Simulation summary

Formula; Symmetry; Method; Cell volume per atom [Å3/atom]
Ni₂CoSi₆; Immm, orthorhombic; PET-OMat-S (machine-learned potential); 13.0